DFT results

Calculations on the SnSb$_2$Te$_3$(11$\bar{2}$0) surface in No. 156 with r2SCAN+rVV10 yield an E$_{surf}$ of 0.52 J/m². With r2SCAN+rVV10, we obtain for Rb$_4$Au$_6$Se$_3$S$_2$ in No. 190 a net magnetic moment μ of 0.00 μ_B/atom. With r2SCAN, we obtain for Lu$_{17}$Al$_6$RuO$_{36}$ in No. 1 (remark: the magnetic order is undecided) a net magnetic moment μ of 0.05 μ_B/atom. Calculations on ilmenite cobalt titanate with r2SCAN yield a particle elongation (Gibbs–Wulff construction) of 1, a degree of flatness of the equilibrium particle shape of 1.47, a Wulff-shape surface energy Σγ_hkl A$_{hkl}$/ΣA_hkl of 1.103 J/m², a formation energy ΔE$_f$ for a 5 nm crystallite of -2.375 eV per atom and a sphericity (Wulff construction) of 0.92.